Calculated properties

Bi2CoMnO6 (C2/c) by r2SCAN+U -> modulus of the cobalt nuclear quadrupole coupling e²Qq/h 100 MHz, frequency of the uppermost Co NQR line 21.2 MHz, main component V_zz of the EFG tensor at Mn -1.87 ×10²¹ V/m², quadrupole asymmetry parameter for manganese 0.77, modulus of the manganese nuclear quadrupole coupling e²Qq/h 14.9 MHz, frequency of the uppermost Mn NQR line 4.10 MHz
ZnMnSi4O10 (P4/ncc) by r2SCAN+U -> cell volume per atom 12.2 Å3/atom